DFT results

La$_4$CSe$_3$ [P2/c] by r2SCAN+D3(BJ) -> computed E$_g$ 0.00 eV
Y$_3$Sc$_3$SiSe$_3$S$_2$ [P1] by r2SCAN -> computed E$_g$ 0.00 eV
NbNi$_2$ [I4/mmm], (001) surface plane, 11.7 Å thick layer by HSE06 -> computed E$_g$ 0.00 eV
YIn6 [P4/nbm] by LDA -> computed E$_g$ 0.00 eV